PBE0-1/3 gives monoclinic CsRb3K2Tl2Te4 in Pm a bulk modulus B_0 of 11 GPa. DFT-PBEsol predicts that Ca2RhPt3 in R-3m (+2.25% shear strain between [1-100] and [0001]) has a DOS within ~0.2 eV of E_F of 0.410 states/eV per atom, a strain energy per atom of 1.927 meV atom⁻¹ and a shear stress τ of 1.521 GPa. HSEsol predicts that cubic Ru4ZrGe3 in Im-3m has a calculated bandgap energy of 0.00 eV. HSEsol gives triclinic Cu4Zn2Sn2Se7S in P1 (under 4.5 GPa) a calculated min. direct gap of 0.814 eV.